DFT results

formula	symmetry	theory	result
C32H24N6O2	P-1	r2SCAN+rVV10	electron density-of-states effective mass 5.2 mₑ; effective density of states at the conduction band edge at 300 K 2.9e+20 per cm³; energy distance from the lowest conduction band to the next 0.00 eV; effective hole mass 5.6 mₑ; density-of-states mass md* for holes 6.3 mₑ; effective DOS Nv (T = 300 K) 4e+20 per cm³
cesium palladium sulfide (Cs2Pd3S4)	P6_3/mmc	r2SCAN+rVV10	electron density-of-states effective mass 5.4 mₑ; effective density of states at the conduction band edge at 300 K 3.1e+20 per cm³; energy distance from the lowest conduction band to the next 0.03 eV; effective hole mass 11 mₑ; density-of-states mass md* for holes 15 mₑ; effective DOS Nv (T = 300 K) 1.5e+21 per cm³
LaCdSbO	P4/nmm	r2SCAN	electron density-of-states effective mass 2.8 mₑ; effective density of states at the conduction band edge at 300 K 1.2e+20 per cm³; energy distance from the lowest conduction band to the next 0.00 eV; effective hole mass 0.36 mₑ; density-of-states mass md* for holes 1.6 mₑ; effective DOS Nv (T = 300 K) 4.9e+19 per cm³
potassium actinium neptunium telluride (K3AcNp2Te6)	C2/m	r2SCAN+rVV10	electron density-of-states effective mass 0.82 mₑ; effective density of states at the conduction band edge at 300 K 1.9e+19 per cm³; energy separation to the next conduction band of the same spin 0.10 eV; energy offset to the CBM of the other spin channel 0.32 eV; effective hole mass 0.90 mₑ; density-of-states mass md* for holes 0.64 mₑ
KH3P2O6	P2_1/c	r2SCAN	electron density-of-states effective mass 2.3 mₑ; effective density of states at the conduction band edge at 300 K 8.6e+19 per cm³; energy distance from the lowest conduction band to the next 0.03 eV; effective hole mass 24 mₑ; density-of-states mass md* for holes 21 mₑ; effective DOS Nv (T = 300 K) 2.4e+21 per cm³
barium copper thorium selenide (Ba2Cu2ThSe5)	C2/m	r2SCAN+rVV10	electron density-of-states effective mass 0.58 mₑ; effective density of states at the conduction band edge at 300 K 1.1e+19 per cm³; energy distance from the lowest conduction band to the next 0.83 eV; effective hole mass 1.1 mₑ; density-of-states mass md* for holes 1.3 mₑ; effective DOS Nv (T = 300 K) 3.7e+19 per cm³
V3O5F	P2/m	r2SCAN+U	electron density-of-states effective mass 3.2 mₑ; effective density of states at the conduction band edge at 300 K 1.4e+20 per cm³; energy separation to the next conduction band of the same spin 0.10 eV; energy offset to the CBM of the other spin channel 1.28 eV; effective hole mass 4.3 mₑ; density-of-states mass md* for holes 5.9 mₑ
radium plutonium sulfide (Ra2PuS6)	P4_2/nmc	r2SCAN+rVV10	electron density-of-states effective mass 17 mₑ; effective density of states at the conduction band edge at 300 K 1.7e+21 per cm³; energy separation to the next conduction band of the same spin 0.12 eV; effective hole mass 2.3 mₑ; density-of-states mass md* for holes 6.2 mₑ; effective DOS Nv (T = 300 K) 3.9e+20 per cm³
calcium gallium chloride (Ca5GaCl5)	C2/m	r2SCAN+rVV10	electron density-of-states effective mass 0.60 mₑ; effective density of states at the conduction band edge at 300 K 1.2e+19 per cm³; energy distance from the lowest conduction band to the next 0.08 eV; effective hole mass 1.0 mₑ; density-of-states mass md* for holes 1.9 mₑ; effective DOS Nv (T = 300 K) 6.3e+19 per cm³
cesium silver selenide (Cs3AgSe2)	R-3c	r2SCAN+rVV10	electron density-of-states effective mass 0.40 mₑ; effective density of states at the conduction band edge at 300 K 6.3e+18 per cm³; energy distance from the lowest conduction band to the next 1.03 eV; effective hole mass 2.8 mₑ; density-of-states mass md* for holes 4.0 mₑ; effective DOS Nv (T = 300 K) 2e+20 per cm³
K2CaI2Br2	Immm	r2SCAN+rVV10	electron density-of-states effective mass 0.59 mₑ; effective density of states at the conduction band edge at 300 K 1.1e+19 per cm³; energy distance from the lowest conduction band to the next 0.61 eV; effective hole mass 1.1 mₑ; density-of-states mass md* for holes 1.9 mₑ; effective DOS Nv (T = 300 K) 6.6e+19 per cm³
Sr2PtTiO6	P21/c	r2SCAN	electron density-of-states effective mass 2.6 mₑ; effective density of states at the conduction band edge at 300 K 1.1e+20 per cm³; energy distance from the lowest conduction band to the next 0.00 eV; effective hole mass 2.7 mₑ; density-of-states mass md* for holes 8.3 mₑ; effective DOS Nv (T = 300 K) 6e+20 per cm³
lithium magnesium rhenium oxide (Li3Mg2ReO6)	C2/m	r2SCAN	electron density-of-states effective mass 10 mₑ; effective density of states at the conduction band edge at 300 K 8.2e+20 per cm³; energy separation to the next conduction band of the same spin 0.66 eV; effective hole mass 16 mₑ; density-of-states mass md* for holes 20 mₑ; effective DOS Nv (T = 300 K) 2.2e+21 per cm³
strontium magnesium osmium oxide (SrMgOsO6)	P312	r2SCAN	electron density-of-states effective mass 1.1 mₑ; effective density of states at the conduction band edge at 300 K 3e+19 per cm³; energy distance from the lowest conduction band to the next 0.50 eV; effective hole mass 7.3 mₑ; density-of-states mass md* for holes 16 mₑ; effective DOS Nv (T = 300 K) 1.6e+21 per cm³
C8H18Cl2Cu2S2	P2_1/c	r2SCAN+rVV10	electron density-of-states effective mass 6.8 mₑ; effective density of states at the conduction band edge at 300 K 4.5e+20 per cm³; energy distance from the lowest conduction band to the next 0.00 eV; effective hole mass 4.2 mₑ; density-of-states mass md* for holes 3.3 mₑ; effective DOS Nv (T = 300 K) 1.5e+20 per cm³
Na4Cd3(CO3)4(OH)2	P2_1/c	r2SCAN+rVV10	electron density-of-states effective mass 0.67 mₑ; effective density of states at the conduction band edge at 300 K 1.4e+19 per cm³; energy distance from the lowest conduction band to the next 0.27 eV; effective hole mass 3.9 mₑ; density-of-states mass md* for holes 3.4 mₑ; effective DOS Nv (T = 300 K) 1.6e+20 per cm³